As measured, unstrained MgB2 (P6/mmm) has a band gap of 0 eV (a metal, no gap).
Q: What does DFT-LDA give for AlB2-type MgB2 (P6/mmm) (-0.8% uniaxial strain along [0001])?
A: The calculated Eg is 0.00 eV.